## gaseous C2F5Cl, name: chloropentafluoroethane
ωB97X-D3(BJ) results
net charge on each F atom from Hirshfeld population analysis: -0.07 e
lowest Hirshfeld partial charge on any C atom: 0.13 e
max. Hirshfeld charge on one C atom: 0.19 e
Hirshfeld atomic charge of Cl: 0.00 e

## gaseous C2F4, name: tetrafluoroethylene
ωB97X-D3(BJ) results
net charge on each F atom from Hirshfeld population analysis: -0.05 e
net charge on each C atom from Hirshfeld population analysis: 0.10 e

## gaseous (COF)2⁻, doublet, anion of: oxalyl fluoride
ωB97X-D3(BJ) results
net charge on each F atom from Hirshfeld population analysis: -0.16 e
net charge on each C atom from Hirshfeld population analysis: 0.04 e
net charge on each O atom from Hirshfeld population analysis: -0.38 e
Hirshfeld spin density on each fluorine atom: 0.03
Hirshfeld spin density on each carbon atom: 0.23
Hirshfeld spin density on each oxygen atom: 0.24

## gaseous CHF2CF2CHF2, name: 1,1,2,2,3,3-hexafluoropropane
ωB97X-D3(BJ) results
net charge on each F atom from Hirshfeld population analysis: -0.08 e
q$_{Hirshfeld}$ per CH group: 0.18 e
Hirshfeld atomic charge of the C with no bonds to H: 0.09 e

## gaseous C6HF5, name: pentafluorobenzene
ωB97X-D3(BJ) results
net charge on each F atom from Hirshfeld population analysis: -0.05 e
Hirshfeld charge of the least positive C atom among those carrying no H: 0.04 e
highest Hirshfeld charge among C atoms not bonded to H: 0.05 e
CH group charge (Hirshfeld): 0.01 e

## gaseous c-C4H6F2⁺, doublet, cation of: 1,1-difluorocyclobutane
ωB97X-D3(BJ) results
net charge on each F atom from Hirshfeld population analysis: 0.04 e
Hirshfeld atomic charge of the C with no bonds to H: 0.27 e
Hirshfeld q$_{min}$(CH$_{2}$): 0.16 e
highest net charge on an individual CH$_{2}$ group from Hirshfeld population analysis: 0.30 e
Hirshfeld spin density on each fluorine atom: 0.08
Hirshfeld ρ$_{spin}$(C not bonded to H): 0.23

## gaseous (CF3)2CO, name: hexafluoroacetone
ωB97X-D3(BJ) results
net charge on each F atom from Hirshfeld population analysis: -0.06 e
lowest Hirshfeld partial charge on any C atom: 0.10 e
max. Hirshfeld charge on one C atom: 0.21 e
Hirshfeld atomic charge of O: -0.16 e

## gaseous F2⁻, doublet, much stretched, anion of: fluorine
ωB97X-D3(BJ) results
net charge on each F atom from Hirshfeld population analysis: -0.50 e
Hirshfeld spin density on each fluorine atom: 0.50

## gaseous c-C4H6F2, name: 1,1-difluorocyclobutane
ωB97X-D3(BJ) results
net charge on each F atom from Hirshfeld population analysis: -0.10 e
Hirshfeld atomic charge of the C with no bonds to H: 0.12 e
Hirshfeld q$_{min}$(CH$_{2}$): 0.02 e
highest net charge on an individual CH$_{2}$ group from Hirshfeld population analysis: 0.03 e